Simulation summary

At the DFT (PBEsol) level, rhombohedral ordered Sc0.5Al0.5N (R-3m, no. 166) (at 12 GPa) (remark: without LO-TO splitting) shows a top optical phonon of 720 cm⁻¹.

At the CAM-B3LYP level, trigonal PtRbO6Br (P312, no. 149) shows a computed band gap of 6.0 eV.

At the r2SCAN meta-GGA level, V2WIn (P4/mmm) shows a lowest optical phonon at the zone centre (negative if imaginary) of 123.2 cm⁻¹.

According to HSE06 hybrid DFT, cubic Cu7Si (Fm-3m, no. 225) (+1% uniaxial strain along [110]) (remark: without LO-TO splitting) has a top optical phonon of 269 cm⁻¹.

At the DFT (PBEsol) level, Ti4RhPd (P4/mmm) shows a density of states within about 0.2 eV of the Fermi level of 0.680 states/eV per atom, a shear modulus (Hill average) of 72.11 GPa, a Young's modulus (Hill average) of 188.8 GPa, an elastic constant C11 of 251.5 GPa, an elastic constant C12 of 122.1 GPa and an elastic constant C13 of 134.1 GPa.

At the r2SCAN meta-GGA level, YCo2Sn (Fm-3m) shows a volume of 17 Å³ per atom.

At the DFT (PBEsol) level, orthorhombic ordered Mg0.5Zn0.5Se (Pmn21, no. 31) shows a static permittivity of 13.

At the SevenNet-l3i5 (machine-learned potential) level, monoclinic HfBaSbP (Cm, no. 8) shows a transverse speed of sound in a polycrystal of 1.982 km/s and an elastic Debye temperature of 215.2 K.

According to r2SCAN+rVV10, In4AlP4Sb (Imm2) (+1.5% uniaxial strain along [010]) has a volume of 26 Å³ per atom.

At the HSE06 hybrid DFT level, tetragonal ordered MgSn0.5Si0.5As2 (I-4, no. 82) (remark: without LO-TO splitting) shows a top optical phonon of 388 cm⁻¹.

At the DFT-LDA level, cubic PtAgSb (F-43m, no. 216) shows an energy of formation of -0.2 eV per atom.

At the rSCAN level, tetragonal ordered Mg0.75Zn0.25O (I4/mmm, no. 139) (remark: doubtful: it includes the strain energy of another functional's geometry) shows an energy of formation of -2.7 eV per atom.